compound, symmetry, case, measured, theory, remark, result
PbSnSTe, R3m, +1.2% biaxial strain in the (11-20) plane, -, GGA-PBE, -, strain normal to the (11-20) plane -0.860 %
rutile TiO2, -, "-3% biaxial strain in (001), no Poisson relaxation", "unstrained TiO2 (rutile, P42/mnm): smallest direct gap 3.2 eV", GW (G0W0 from PBE), -, calculated smallest direct gap 3.333 eV
cubic BiInCu4, #216, -, -, GGA-PBEsol, -, volume 15.7 Å³/atom
monoclinic Sn2CSiO8, #5, -, -, HSE06@PBE, -, calculated band gap 4.20 eV
tetragonal TaK3O8, #121, (001)-plane biaxial strain: -0.8%, -, SCAN, doubtful, hole mass (harmonic mean over directions) 3.793 m_e
pyrite-type HAlO2, -, uniaxial strain ε = +0.8% along [001], -, HSE06@PBE, -, calculated smallest direct gap 7.330 eV
PdAu3Sn, P3m1, -1.5% biaxial strain in the (0001) plane, -, r²SCAN, -, volume 19.5 Å³/atom
beta-Zr2N2S, -, -, -, r²SCAN, -, formation energy -2.00 eV/atom
SnS, -, sheet, -, GGA-PBE, -, lattice constant a 4.081 Å; lattice constant b 4.298 Å; mean distance to the nearest neighbour 2.592 Å; height between the outermost atoms 2.848 Å
Ga2In2SSe3, -, "2D slab, biaxial in-plane strain ε = +1.2%", -, r²SCAN, doubtful, ionization potential 6.32 eV
L12 InLa3, -, -, -, r²SCAN+D3(BJ), -, formation energy -0.40 eV/atom
monoclinic Al2ScYN4, #10, "-1.5% biaxial strain in (001), no Poisson relaxation", -, DFT-LDA, -, lowest optical phonon at the zone centre (negative if imaginary) 137.2 cm⁻¹
VSe2, -, 2D slab, -, HSEsol, -, calculated band gap 0.00 eV
alpha-Zr, P63/mmc, +3% biaxial strain in the (10-10) plane, -, PW91+SOC, -, density of states within about 0.2 eV of the Fermi level 1.164 states/eV per atom
orthorhombic Mo2WNbTa2, #35, (100)-plane biaxial strain: +1%, -, r²SCAN, -, longest distance from Nb to its first shell of neighbours 2.828 Å; strain normal to the (100) plane -0.842 %
trigonal Co5Ir5Ru2, #156, (10-10)-plane biaxial strain: +2%, -, GGA-PBEsol, -, lattice constant c 25.21 Å; density 15.59 g/cm³; mean distance to the nearest neighbour 2.554 Å; shortest distance from Co to its first shell of neighbours 2.468 Å; longest distance from Co to its first shell of neighbours 2.710 Å; strain normal to the (10-10) plane -1.256 %
tetragonal CuTi, #129, (001)-plane biaxial strain: -1.5%, -, DFT-LDA, without LO-TO splitting, highest zone-center phonon 318 cm-1
montroydite (HgO), -, +2.25% [001]/[100] shear strain, -, HSE06@PBE, -, calculated smallest direct gap 2.709 eV
monoclinic GeSi2N4, #6, (001)-plane biaxial strain: +1.5%, -, GGA-PBEsol, -, longest distance from Ge to its first shell of neighbours 1.846 Å; strain normal to the (001) plane -1.187 %
orthorhombic VFeBa2O6, #25, -, -, PET-OMat-S (machine-learned potential), without LO-TO splitting, highest zone-center phonon 699 cm-1
monoclinic Al3PAs2, #9, -, -, r²SCAN, -, hole mass (harmonic mean over directions) 0.303 m_e
trigonal AlSc2Y3N6, #156, (0001)-plane biaxial strain: -2%, -, GGA-PBE, -, "energy relative to the unstrained cell 13.39 meV/atom; mean in-plane stress, positive in tension -8.643 GPa"
tetragonal CdZnTe2, #115, under an applied pressure of 4.5 GPa, -, PBE+D2, -, calculated smallest direct gap 1.216 eV
monoclinic Pb6OTe5, #12, (001)-plane biaxial strain: +1.2%, -, GGA-PBEsol, -, calculated smallest direct gap 0.569 eV
cubic BaCuH3, #221, -, -, PET-OMat-S (machine-learned potential), -, volume 12.2 Å³/atom
orthorhombic Ca3SrSi8, #21, uniaxial strain ε = -1.2% along [010], -, PBE+D3(BJ), -, density of states within about 0.4 eV of the Fermi level 0.285 states/eV per atom
antiperovskite GaCr3N, -, -, -, r²SCAN, -, volume 11.0 Å³/atom
As2Se3, -, "2D slab, uniaxial strain of -1.6% parallel to the shortest primitive vector", -, HSE06@PBE, -, ionization potential 5.54 eV
hexagonal AlNbHfC, #186, -, -, SCAN, -, density of states within about 0.4 eV of the Fermi level 0.299 states/eV per atom
monoclinic AuNi, #12, (100)-plane biaxial strain: -1%, -, SevenNet-l3i5 (machine-learned potential), -, volume 14.4 Å³/atom
orthorhombic NbZrHf2O8, #65, -, -, GGA-PBEsol, doubtful, density of states within about 0.4 eV of the Fermi level 0.340 states/eV per atom
trigonal Ge3N4, #159, (0001)-plane biaxial strain: -0.8%, -, r²SCAN, -, "energy relative to the unstrained cell 1.886 meV/atom; mean in-plane stress, positive in tension -3.059 GPa"